Q: What does LAK on r²SCAN geometries give for an O atom (bonded to 1 In and 2 Zn; 3.71 Å from the defect) at interstitial H (charge -1; as a hydroxyl; nearest metals Zn at 2.5 Å, Zn at 2.5 Å, Zn at 3.2 Å, Ga at 3.6 Å and In at 3.6 Å) in a-InGaZnO$_{4}$ at a low density of 4.75 g/cm³ (remark: such values missed their lab check; a learned potential made the glass; metals trap two of the electrons, and in HSE06 such forms are almost never as stable as charge +1)?
A: The nuclear quadrupole coupling constant C_Q of ¹⁷O is 4.27 MHz.